DFT results

B3 AlP, Be dopant on an Al site by DD-RSH-CAM (remark: this charge state isn't settled) => Be–P nearest-neighbour bond length for charge 0 2.21 Å, Be displacement from the ideal lattice site, charge state 0 0.01 Å
zinc-blende BP (space group F-43m), Be on B's site by hybrid DFT (HSE06) (remark: this charge state isn't settled) => Be–P nearest-neighbour bond length for charge +1 2.01 Å, Be displacement from the ideal lattice site, charge state +1 0.03 Å